Computed values

Formula & Space group & Method & Magnetization M [Bohr magnetons per atom] \\
\hline
PbF2 & Fm-3m & DFT-PBE & 0.00 \\